First-principles data

When an O atom (bonded to 1 In, 2 Ga and 1 Zn; 2.60 Å from the defect) at an O vacancy holding one H (charge +1; as H on metal; the missing O was bonded to 1 In, 1 Ga and 1 Zn; nearest metals Zn at 2.0 Å, Ga at 2.0 Å, In at 2.5 Å, Ga at 2.7 Å and Ga at 3.1 Å) in amorphous InGaZnO4 is calculated with r²SCAN (remark: such values missed their lab check; a learned potential made the glass), the quadrupole coupling C_Q of ¹⁷O is 3.23 MHz and the field-gradient asymmetry η is 0.75.